First-principles data

Compound; System; Functional; Remark; Initial-state shift in the 2p binding energy of one silicon atom caused by the defect centered 0.8 Å away [eV]; Initial-state shift in the 1s binding energy of one oxygen atom caused by the defect centered 2.0 Å away [eV]; Defect-induced O 1s core-level binding energy shift (initial-state approximation, single atom at 2.1 Å from the defect centre, lower-valued of 2 groups there) [eV]; Defect-induced initial-state O 1s binding-energy shift for one atom 2.1 Å from the defect center (higher-valued of 2 site types at that distance) [eV]; Initial-state shift in the 1s binding energy of one oxygen atom caused by the defect centered 2.9 Å away [eV]; Defect-induced Si 2p core-level binding energy shift (initial-state approximation, single atom at 3.5 Å from the defect centre, lower-valued of 2 groups there) [eV]
SiO₂-covered Si(001); "Si dangling bond (backed by three O) with added O (charge -1; 3.0 Å into the amorphous SiO2 from the interface; nearest its centre are O at 0.8 Å, Si at 0.8 Å and H at 1.6 Å) in a stack"; PBEsol on HSE06 geometries; "atoms' shifts narrowly missed their lab check; one small model of the interface; a bond of the stack has broken"; -0.85; -0.96; -0.79; -0.70; -3.05; -0.77